DFT results

OH-terminated α-cristobalite SiO₂(101) with 4.9 single Si-OH groups per nm², band of the O-H stretch of weakly hydrogen-bonded OH bonded to Si (one mode per cell) at the reacting site before the step O-SiMe3* + SiH(NMe2)3 → O-SiH(NMe2)2* + SiMe3(NMe2) (earlier: SiMe3(NMe2) binds at O-H and loses NMe2 as HNMe2), A_cell = 1.6 nm² by r2SCAN+rVV10 (remark: not checked against measurements) => IR intensity per cell with the field normal to the surface 17 km/mol
Si(001)-(2×1) surface terminated with hydrogen except at the reaction site, band of the umbrella of SiH3 bonded to Ge (mixed with the umbrella of SiH3 bonded to Si; one mode per cell) at the reacting site after the step Si2H6(g) → SiH3* + SiH3* (at neighbouring atoms of two dimers in one row (bare Si and bare Ge)), A_cell = 2.4 nm² by r2SCAN+rVV10 (remark: not checked against measurements; the product may have lower forms) => IR intensity per cell with the field normal to the surface 19 km/mol